{"formula": "ferroelectric orthorhombic zirconium oxide", "case": "point defect P_i", "xc": "DD-RSH-CAM", "remark": "a lower state may be missing; the guest may have taken a host atom's site; this method missed its lab check", "transition level ε(+1/−3) measured from the VBM [eV]": 4.54, "transition level ε(+1/−3) measured down from the CBM [eV]": 1.93}
{"formula": "substitutional Fe on the Mo site in freestanding 2H-MoS2 monolayer", "xc": "hybrid DFT (HSE06)", "remark": "such values missed their lab check", "transition level ε(+2/+1) measured from the VBM [eV]": -0.55, "transition level ε(+2/+1) measured down from the CBM [eV]": 2.78, "ε(+2/+1) vs. vacuum [eV]": -6.93, "transition level ε(+1/0) measured from the VBM [eV]": 0.50, "transition level ε(+1/0) measured down from the CBM [eV]": 1.72, "ε(+1/0) vs. vacuum [eV]": -5.87}
{"formula": "orthorhombic lead zirconium oxide", "case": "point defect Al_Pb, 4h Wyckoff site, 8 O neighbours, mean distance 2.73 Å", "xc": "hybrid DFT (HSE06)", "remark": "a lower state may be missing; a charge may not be stable; the host's gap is unsure; not checked against measurements", "transition level ε(+1/0) measured from the VBM [eV]": 3.73, "transition level ε(+1/0) measured down from the CBM [eV]": 0.15, "transition level ε(0/−1) measured from the VBM [eV]": 3.83, "transition level ε(0/−1) measured down from the CBM [eV]": 0.05}
{"formula": "wurtzite AlN", "sg": "P63mc", "case": "Pt on Al's site", "xc": "hybrid DFT (HSE06)", "remark": "spin-orbit coupling matters here, and is left out; less sure for a partly filled d or f shell; the host's gap may be too narrow", "transition level ε(+2/+1) measured from the VBM [eV]": 0.60, "transition level ε(+2/+1) measured down from the CBM [eV]": 4.99, "transition level ε(+1/0) measured from the VBM [eV]": 1.62, "transition level ε(+1/0) measured down from the CBM [eV]": 3.98, "transition level ε(0/−1) measured from the VBM [eV]": 2.82, "transition level ε(0/−1) measured down from the CBM [eV]": 2.78}
{"formula": "cuprite dicopper oxide", "case": "point defect Bi_Cu", "xc": "hybrid DFT (HSE06)", "remark": "spin-orbit coupling matters here, and is left out", "transition level ε(+1/0) measured from the VBM [eV]": 0.69, "transition level ε(+1/0) measured down from the CBM [eV]": 1.35}
{"formula": "extra Ga atom in amorphous sp²-bonded BN", "case": "cell average, taking the minimum-energy configuration from each cell", "xc": "PBEsol on r2SCAN geometries", "remark": "not checked against measurements; the glass is a bond-switching model; this method may prefer other sites; charge or spin leaves the guest in some cells; an electronic state is unsure; a charge between them is left out, as it didn't stay on the guest; inside a band", "transition level ε(+3/+1) measured from the VBM [eV]": -0.81}
{"formula": "C40 molybdenum disilicide", "case": "point defect S_Si", "xc": "r2SCAN with HSE06 band edges", "remark": "an unsure finite-size correction; a charge may not be stable; this method missed its lab check", "transition level ε(+2/+1) measured from the VBM [eV]": 0.23, "transition level ε(+2/+1) measured down from the CBM [eV]": 0.31, "transition level ε(+1/0) measured from the VBM [eV]": 0.23, "transition level ε(+1/0) measured down from the CBM [eV]": 0.30, "transition level ε(0/−2) measured from the VBM [eV]": 0.49, "transition level ε(0/−2) measured down from the CBM [eV]": 0.05}
{"formula": "rhombohedral yttrium oxyfluoride", "case": "point defect H_i", "xc": "DD-RSH-CAM", "remark": "a lower state may be missing; the host's gap may be too wide; this method missed its lab check", "transition level ε(+1/−1) measured from the VBM [eV]": 5.28, "transition level ε(+1/−1) measured down from the CBM [eV]": 3.25}
{"formula": "wurtzite gallium(III) nitride", "case": "point defect F_i, total spin moment of 1 μB in the 0 charge state and 0 μB in the -1 charge state", "xc": "DFT (r2SCAN)", "remark": "one charge is never the lowest (negative U); this method missed its lab check", "transition level ε(0/−1) measured from the VBM [eV]": 0.16, "transition level ε(0/−1) measured down from the CBM [eV]": 2.20}
{"formula": "tellurantimony (antimony tritelluride)", "case": "point defect Ga_Sb", "xc": "hybrid DFT (HSE06)", "remark": "an unsure finite-size correction; spin-orbit coupling matters here, and is left out; a charge may not be stable; this method missed its lab check", "transition level ε(0/−1) measured from the VBM [eV]": 0.12, "transition level ε(0/−1) measured down from the CBM [eV]": 0.32, "transition level ε(−1/−2) measured from the VBM [eV]": 0.12, "transition level ε(−1/−2) measured down from the CBM [eV]": 0.31}
{"formula": "h-BN (monolayer, freestanding) with C_B and an adjacent H adatom", "xc": "r2SCAN+rVV10", "remark": "the carrier is lower when delocalised; one charge is never the lowest in HSE06 (negative U); such values missed their lab check", "transition level ε(+1/0) measured from the VBM [eV]": -1.00, "ε(+1/0) vs. vacuum [eV]": -7.04}
{"formula": "ordered Sc0.125Al0.875N", "sg": "Cm, no. 8", "case": "point defect Ti_i, alloy with an ordered atomic arrangement", "xc": "r2SCAN with HSE06 band edges", "remark": "a lower state may be missing; less sure for a partly filled d or f shell; a charge may not be stable; the host's gap may be too narrow", "transition level ε(−1/−3) measured from the VBM [eV]": 5.22, "transition level ε(−1/−3) measured down from the CBM [eV]": 0.13}
{"formula": "Sb-for-Ge substitution in suspended single-layer GeSe with puckered (phosphorene-like) structure", "xc": "dielectric-dependent range-separated hybrid r2SCAN", "remark": "such values missed their lab check", "transition level ε(+1/−1) measured from the VBM [eV]": 1.40, "transition level ε(+1/−1) measured down from the CBM [eV]": 1.25, "ε(+1/-1) vs. vacuum [eV]": -4.11}
{"formula": "B1 magnesia", "case": "point defect Cl_i", "xc": "r2SCAN with HSE06 band edges", "remark": "a lower state may be missing; the guest may have taken a host atom's site; the host's gap may be too narrow; the carriers probably lie mostly on the host's atoms", "transition level ε(+1/−1) measured from the VBM [eV]": 4.56, "transition level ε(+1/−1) measured down from the CBM [eV]": 1.98}
{"formula": "monoclinic As2Se3", "sg": "P21/c", "case": "interstitial Ta", "xc": "G0W0 from r2SCAN + r2SCAN+rVV10 relaxation energies", "remark": "a lower state may be missing; spin-orbit coupling matters here, and is left out; less sure for a partly filled d or f shell; a charge may not be stable; not converged with the cell's size; not checked against measurements", "transition level ε(−1/−2) measured from the VBM [eV]": 2.13}
{"formula": "rutile (titania)", "case": "point defect Sb_Ti", "xc": "DD-RSH-CAM", "remark": "this method missed its lab check", "transition level ε(+1/0) measured from the VBM [eV]": 3.37, "transition level ε(+1/0) measured down from the CBM [eV]": 0.71}
{"formula": "gamma-indium monoselenide", "sg": "R3m, no. 160", "case": "point defect Na_i", "xc": "DD-RSH-CAM + a hydrogenic model with r2SCAN's band mass", "remark": "a lower state may be missing; this method missed its lab check", "transition level ε(+1/0) measured from the VBM [eV]": 1.43, "transition level ε(+1/0) measured down from the CBM [eV]": 0.02}
{"formula": "Aurivillius-phase SBT", "sg": "Cmc21, no. 36", "case": "point defect Ga_Bi", "xc": "hybrid DFT (HSE06)", "remark": "a charge may not be stable; a lower state may be missing; the host's gap is unsure", "transition level ε(0/−2) measured from the VBM [eV]": 3.64, "transition level ε(0/−2) measured down from the CBM [eV]": 0.15}
{"formula": "vacancy of Se in free-standing monolayer WSSe (Janus 2H)", "xc": "r2SCAN+rVV10", "remark": "such values missed their lab check", "transition level ε(0/−1) measured from the VBM [eV]": 1.64, "transition level ε(0/−1) measured down from the CBM [eV]": 0.21, "ε(0/-1) vs. vacuum [eV]": -4.03}
{"formula": "2H-WSe2", "sg": "P63/mmc", "case": "Pd on W's site", "xc": "G0W0 from r2SCAN + r2SCAN+rVV10 relaxation energies", "remark": "less sure for a partly filled d or f shell; a charge may not be stable; not converged with the cell's size; not checked against measurements", "transition level ε(−1/−2) measured from the VBM [eV]": 1.49}
{"formula": "zincblende gallium(III) phosphide", "sg": "F-43m, no. 216", "case": "point defect Ru_Ga", "xc": "DD-RSH-CAM", "remark": "less sure for a partly filled d or f shell", "transition level ε(+1/0) measured from the VBM [eV]": 0.79, "transition level ε(+1/0) measured down from the CBM [eV]": 1.52, "transition level ε(0/−1) measured from the VBM [eV]": 1.45, "transition level ε(0/−1) measured down from the CBM [eV]": 0.86}
{"formula": "N-for-Se substitution in suspended single-layer SnSe with puckered (phosphorene-like) structure", "xc": "rev-vdW-DF2", "remark": "an unsure charge correction; such values missed their lab check", "transition level ε(−1/−2) measured from the VBM [eV]": 1.37, "transition level ε(−1/−2) measured down from the CBM [eV]": -0.36, "ε(-1/-2) vs. vacuum [eV]": -3.16}
{"formula": "ordered PbZr0.5Ti0.5O3", "sg": "R3m, no. 160", "case": "point defect W_Zr", "xc": "DD-RSH-CAM", "remark": "spin-orbit coupling matters here, and is left out; less sure for a partly filled d or f shell", "transition level ε(+2/+1) measured from the VBM [eV]": 3.15, "transition level ε(+2/+1) measured down from the CBM [eV]": 1.24, "transition level ε(+1/0) measured from the VBM [eV]": 3.43, "transition level ε(+1/0) measured down from the CBM [eV]": 0.96}
{"formula": "rutile germanium oxide", "sg": "P42/mnm, no. 136", "case": "point defect Mo_Ge, lowest formation energy configuration for each q", "xc": "DD-r2SCAN", "remark": "not checked against measurements", "transition level ε(+1/0) measured from the VBM [eV]": 2.90, "pressure derivative of the (+1/0) level position above the valence-band maximum [meV/GPa]": 9, "pressure coefficient of E_C − ε(+1/0) [meV/GPa]": 43}
{"formula": "4H-silicon carbide", "case": "(B_Si + B_C) complex, lowest formation energy configuration for each q", "xc": "DD-r2SCAN", "remark": "the pair may not be bound; not checked against measurements", "transition level ε(−1/−2) measured from the VBM [eV]": 1.98, "pressure derivative of the (-1/-2) level position above the valence-band maximum [meV/GPa]": 2, "pressure coefficient of E_C − ε(-1/-2) [meV/GPa]": 1}
{"formula": "β-silicon nitride", "case": "point defect O_i", "xc": "G0W0 from r2SCAN + r2SCAN relaxation energies", "remark": "a lower state may be missing; the host's gap may be too narrow; not converged with the cell's size; not checked against measurements", "transition level ε(0/−1) measured from the VBM [eV]": 3.00, "transition level ε(−1/−2) measured from the VBM [eV]": 2.91}
{"formula": "diamond cubic silicon", "sg": "Fd-3m, no. 227", "case": "(V_Si + In_Si) complex, total spin moment of 1 μB in the 0 charge state and 2 μB in the -1 charge state", "xc": "DFT (r2SCAN)", "remark": "it has rearranged away from the named sites; the spin is unsure; this method missed its lab check", "transition level ε(0/−1) measured from the VBM [eV]": 0.47, "transition level ε(0/−1) measured down from the CBM [eV]": 0.30}
{"formula": "free-standing monolayer 2H-WS2 with W replacing S next to a vacancy of S in the opposite S plane", "xc": "dielectric-dependent range-separated hybrid r2SCAN", "remark": "such values missed their lab check", "transition level ε(0/−1) measured from the VBM [eV]": 2.29, "transition level ε(0/−1) measured down from the CBM [eV]": 0.64, "ε(0/-1) vs. vacuum [eV]": -4.14}
{"formula": "hafnium orthosilicate", "sg": "I41/amd, no. 141", "case": "point defect P_Si", "xc": "DD-RSH-CAM", "remark": "this method missed its lab check", "transition level ε(+1/−1) measured from the VBM [eV]": 6.94, "transition level ε(+1/−1) measured down from the CBM [eV]": 1.92}
{"formula": "θ-Al2O3", "sg": "C2/m", "case": "N on O's site, in its lowest form at each charge", "xc": "DD-r2SCAN", "remark": "its two charges lie on unlike sites or axes; not checked against measurements", "transition level ε(0/−1) measured from the VBM [eV]": 3.97, "pressure derivative of the (0/-1) level position above the valence-band maximum [meV/GPa]": 6, "pressure coefficient of E_C − ε(0/-1) [meV/GPa]": 39}
{"formula": "monoclinic hafnium dioxide", "case": "point defect Cd_Hf, total spin moment of 0 μB in the 0 charge state and 1 μB in the -1 charge state", "xc": "DFT (r2SCAN)", "remark": "one charge is never the lowest (negative U); this method missed its lab check", "transition level ε(0/−1) measured from the VBM [eV]": 0.42, "transition level ε(0/−1) measured down from the CBM [eV]": 4.17}
{"formula": "W on an outer site of N in free-standing monolayer WSi2N4", "xc": "hybrid DFT (HSE06)", "remark": "such values missed their lab check", "transition level ε(0/−1) measured from the VBM [eV]": 1.71, "transition level ε(0/−1) measured down from the CBM [eV]": 0.92, "ε(0/-1) vs. vacuum [eV]": -3.77}